HfZrO₄ in Pc, no. 7, La_Zr-Sr_Hf, polar orthorhombic phase, Hf and Zr in alternate (001) planes, charge 0, spin 1/2, about C1 symmetry, nucleus: Hf with 7 O at 2.06 to 2.23 Å, 3.19 Å from the atom with the most spin by DD-PBE0 on HSE06 geometries (remark: the defect's images may have set the spin's place; the isotropic part lacks core polarization) → isotropic ¹⁷⁷Hf hyperfine coupling a -9.40 MHz, axial ¹⁷⁷Hf hyperfine coupling b (A∥ = a + 2b) -0.40 MHz
polar orthorhombic HfO₂ in Pca2₁, no. 29, C_O-V_O, charge +1, spin 1/2, on the O site with 4 Hf at a mean 2.18 Å and the O site with 4 Hf at a mean 2.18 Å, about C1 symmetry, nucleus: Hf with 7 O at 2.02 to 2.25 Å, 4.45 Å from the atom with the most spin by r²SCAN on HSE06 geometries (remark: this charge is never the stable one; the electron may be partly the host's own; the isotropic part lacks core polarization) → isotropic ¹⁷⁷Hf hyperfine coupling a 19.5 MHz, axial ¹⁷⁷Hf hyperfine coupling b (A∥ = a + 2b) 1.53 MHz
cubic Y2O3 in Ia-3, Hf on Y's site next to a vacancy of Y, charge -1, spin 1/2, on the Y site with 6 O at a mean 2.28 Å and the Y site with 6 O at a mean 2.28 Å, about C1 symmetry, nucleus: Hf with 6 O at 1.98 to 2.27 Å, part of the defect, 5.67 Å from the atom with the most spin by r²SCAN on HSE06 geometries (remark: this charge is never the stable one; the isotropic part lacks core polarization) → isotropic ¹⁷⁷Hf hyperfine coupling a -0.05 MHz, axial ¹⁷⁷Hf hyperfine coupling b (A∥ = a + 2b) 0.03 MHz
HfSiO4 in I41/amd, Ti on Hf's site next to a vacancy of Si, charge -3, spin 1/2, about Cs symmetry, nucleus: Hf with 8 O at 2.05 to 2.27 Å, 2.05 Å from the atom with the most spin by DD-PBE0 on HSE06 geometries (remark: the isotropic part lacks core polarization) → isotropic ¹⁷⁷Hf hyperfine coupling a -9.63 MHz, axial ¹⁷⁷Hf hyperfine coupling b (A∥ = a + 2b) 2.49 MHz
alpha-quartz SiO₂, Hf_Si-Zr_Si, charge +1, spin 1/2, about C1 symmetry, nucleus: Hf with 4 O at 1.90 to 2.08 Å, part of the defect, 2.08 Å from the atom with the most spin by DD-PBE0 on HSE06 geometries (remark: the isotropic part lacks core polarization) → isotropic ¹⁷⁷Hf hyperfine coupling a -28.9 MHz, axial ¹⁷⁷Hf hyperfine coupling b (A∥ = a + 2b) 4.19 MHz